Simulation summary

formula & system & theory & remark & result \\
\hline
initially bare monoclinic HfO2(-111), then modified (O replaced by 2 Br: 3.1 per nm²) & recoil ejection of HfBr from the surface, kick along the outward normal to the group HfBr as a whole with ligands that it shared with its neighbours, which has 4 Hf-O, 1 Hf-Br and 1 Br-Hf bonds to the surface and whose Hf lies 2.50 Å below the highest atom, 1.31 nm² cell at 0 K, one trajectory after a recoil of 27.44 eV & r²SCAN molecular dynamics & - & increase in potential energy at t = 101.82 fs 12.74 eV; increase in potential energy at t = 123.02 fs 14.90 eV; increase in potential energy at t = 148.61 fs 16.39 eV; increase in potential energy at t = 177.53 fs 17.13 eV; increase in potential energy at t = 210.26 fs 18.48 eV; increase in potential energy at t = 239.96 fs 18.32 eV \\
β-phase Si₃N₄(0001), clean and reconstructed & one impact of a neutral 25 eV He atom, θ = 0° from the surface normal, impact parameter b = 1.78 Å (N, depth 0.8 Å) and 0.46 Å (Si, depth 1.9 Å), T_slab = 0 K, depth = 0 at the topmost host atom, negative above & r²SCAN molecular dynamics & the pseudopotentials make the closest collision's repulsion too low; one trajectory, not a mean & increase in potential energy at t = 83.7 fs 3.65 eV \\
surface obtained by adding 8.5 F atoms per nm² to pristine Si(100) with tilted dimers in p(2×2) order & one impact of a neutral 25 eV Ar atom, incidence ⊥ surface, F 0.78 Å off the incident axis at height 1.4 Å, Si 0.24 Å off it at depth 0.1 Å, slab T = 0 K, depth from the top host atom (+ below, − above) & r²SCAN molecular dynamics & one trajectory, not a mean & increase in potential energy at t = 1.2 fs -0.01 eV; increase in potential energy at t = 7.1 fs 0.13 eV; increase in potential energy at t = 13 fs 1.59 eV; increase in potential energy at t = 20.4 fs 7.37 eV; increase in potential energy at t = 29.6 fs 2.70 eV; increase in potential energy at t = 41.1 fs 6.84 eV \\